Task: estimate the HSE result for monoclinic La2 O6 Sn1 Zn1 in #14.
Answer: net magnetization 0.00 μB/atom

Task: estimate the r2SCAN+rVV10 result for tetragonal Al1 Cu1 Hg2 Se4 in #82.
Answer: density 6.75 g cm⁻³, ΔE vs. competing phases 7 meV per atom and cohesive energy (E_coh) 3.01 eV atom⁻¹

Q: What does r²SCAN give for the (0001) surface of Zr₂AlC MAX phase in #194 (remark: on the Zr side of (0001), next to Zr)?
A: The r²SCAN co-adsorption energy of adjacent H₂ fragments is -2.57 eV.

Task: estimate the r2SCAN+rVV10 result for CaCu in Pnma.
Answer: density 3.71 g cm⁻³, cohesive energy (E_coh) 3.26 eV atom⁻¹ and electronic DOS g(E_F) 0.481 per eV per atom
Measurements on it find a density of 3.52 g/cm³ (α, X-ray diffraction).

Task: estimate the an independent-particle absorption spectrum (r2SCAN, shifted to HSE06's gap) result for Cu2MgSiS4 in Pmn21 (gap: HSE06, wavelength: 589, thickness: 500).
Answer: computed absorption onset relative to the band gap 0.25 eV, RI at 589 nm 2.50 and refractive-index anisotropy at 589 nm 0.070

Q: What does r2SCAN+rVV10 give for the (211) surface of Heusler Au₂ZrIn in #225?
A: The specific surface energy is 1.48 J m⁻².

Q: What does r²SCAN give for the (10-13) surface of ThHg2 in P63/mmc?
A: The specific surface energy is 1.05 J m⁻².

Task: estimate the r²SCAN result for the (112) surface of monoclinic Ge1 La2 Mg1 O6 in #14.
Answer: ionization energy 6.36 eV

Q: What does GGA-PBEsol give for La2Ni2Zn in Immm?
A: The density is 7.83 g cm⁻³, the ΔE vs. competing phases is -1 meV per atom and the electronic DOS g(E_F) is 0.83 per eV per atom.

Task: estimate the GGA-PBEsol result for the (132) surface of triclinic C16 La1 Ta8 Ti7 in #2.
Answer: workfunction 3.48 eV

Q: What does r2SCAN+D4 give for trigonal C1 Y3 in #164?
A: The computed bandgap is 0.00 eV.

Q: What does r²SCAN give for the (010) surface of monoclinic Ag2 Ge1 Hg1 S1 Te3 in #8?
A: The specific surface energy is 0.31 J m⁻².

Task: estimate the r²SCAN result for the (011) surface of triclinic ordered BeCdSn₂Sb₀.₁₂₅P₃.₈₇₅ in #1.
Answer: specific surface energy 0.77 J m⁻²

Q: What does r²SCAN give for tetragonal Hf1 Ni2 Si2 in #139?
A: The compression modulus is 190 GPa.

Q: What does DFT-LDA give for orthorhombic O1 Ru1 Zr3 in #63?
A: The computed bandgap is 0.00 eV.

Q: What does r²SCAN give for triclinic Li4 Mn1 Nb2 O12 W1 in #1?
A: The compression modulus is 138 GPa.